Simulation summary

[HISS] Pd3In intermetallic (Pm-3m, #221), (311) face, 7.2 Å thick: N(E) within ~0.2 eV of E_F = 0.236 states/eV per atom